DFT results

According to r²SCAN, the (100) surface plane of V9 W1 (space group P21/m) (14.0 Å film) has an average nearest-neighbor distance ⟨dNN⟩ of 2.434 Å, a distance between the top and bottom atomic planes of the slab of 12.91 Å and a closest atom–atom distance of 2.184 Å.